Simulation summary

With SCAN, we obtain for RbPN$_2$ (#227) a volume of 13.0 Å³/atom.